{"formula": "Si dangling bond back-bonded to three Si atoms near the SiO2/Si(001) interface (model 3)", "case": "0.8 Å into the Si from interface 2, total charge 0, reaction: Si• + HF → Si-F + H", "xc": "HISS + transition-state theory with a kT/h prefactor", "remark": "one path at one site in one model; the released atom ends up bonded, not free; the products have a lower arrangement; not checked against measurements", "log10 of the reverse-reaction rate per second with zero-point vibrational energy correction, 125 °C": -6.0, "log10 of the reverse-reaction rate per second with zero-point vibrational energy correction, 400 °C": 1.9}
{"formula": "•Si≡Si3 defect near the HfO2/Si(001) interface", "case": "0.6 Å into the Si from interface 1, the upper (001) face of Si against HfO2, total charge 0, reaction: Si• + NH3 → Si-NH2 + H", "xc": "RPBE + transition-state theory with a kT/h prefactor", "remark": "one path at one site in one model; the bonds that change differ from those named; the released atom ends up bonded, not free; the products have a lower arrangement; not checked against measurements", "log10 of the reverse-reaction rate per second with zero-point vibrational energy correction, 125 °C": 4.7, "log10 of the reverse-reaction rate per second with zero-point vibrational energy correction, 400 °C": 8.3}
{"formula": "SiO2/Si0.75Ge0.25(001) interface with the Si0.75Ge0.25 strained to Si", "case": "Si dangling bond (backed by two Si and one Ge, a centre of the Pb family) near the interface, 0.9 Å into the Si0.75Ge0.25 from interface 1, total charge 0, reaction: Si-H + H2S → Si-SH + H2", "xc": "r2SCAN + transition-state theory with a kT/h prefactor", "remark": "one path at one site in one model; the products have a lower arrangement; not checked against measurements", "log10 of the reverse-reaction rate per second with zero-point vibrational energy correction, 125 °C": 0.5, "log10 of the reverse-reaction rate per second with zero-point vibrational energy correction, 400 °C": 5.8}
{"formula": "Si dangling bond backed by two Si and one Ge near the SiO2/Si0.5Ge0.5(001) interface, with the Si0.5Ge0.5 strained to Si", "case": "0.8 Å into the Si0.5Ge0.5 from interface 2, total charge +1, reaction: Si-H + H on an anion → bare Si + H2", "xc": "HSE06 + transition-state theory with a kT/h prefactor", "remark": "one path at one site in one model; the H2 is bound to the site; this method missed its lab check", "log10 of the reverse-reaction rate per second with zero-point vibrational energy correction, 125 °C": 9.3, "log10 of the reverse-reaction rate per second with zero-point vibrational energy correction, 400 °C": 11.0}
{"formula": "Ge_2Si≡Ge• near SiO2 on relaxed Si0.25Ge0.75(001)", "case": "0.5 Å into the Si0.25Ge0.75 from interface 2, total charge +1, reaction: Ge-H → bare Ge + H in a nearby bond", "xc": "HSE06 + transition-state theory with a kT/h prefactor", "remark": "one path at one site in one model; the products have a lower arrangement; this method missed its lab check", "log10 of the reverse-reaction rate per second with zero-point vibrational energy correction, 125 °C": 5.3, "log10 of the reverse-reaction rate per second with zero-point vibrational energy correction, 400 °C": 8.6}